Calculations on a Zn atom (bonded to 4 O; 2.86 Å from the defect) at interstitial H (charge -1; as H on metal; nearest metals Zn at 1.6 Å, Zn at 1.7 Å, Zn at 2.9 Å, Ga at 3.0 Å and Zn at 3.2 Å) in Ga-Zn-O in the amorphous phase (Ga:Zn at. ratio 1:2) with HSE06 on r²SCAN geometries (remark: such values missed their lab check; a learned potential made the glass; usually not the lowest form at this charge) yield a ⁶⁷Zn quadrupolar coupling constant C_Q of 32.6 MHz.

With HSE06 on r²SCAN geometries, we obtain for a Zn atom (bonded to 4 O; 2.51 Å from the defect) at interstitial H (charge +1; as a hydroxyl; nearest metals Ga at 2.4 Å, Zn at 2.5 Å, Ga at 3.2 Å, In at 3.3 Å and In at 3.6 Å) in amorphous indium gallium zinc oxide with an atomic ratio of In:Ga:Zn = 1:1:2 (remark: such values missed their lab check; a learned potential made the glass) a ⁶⁷Zn quadrupolar coupling constant C_Q of -16.6 MHz.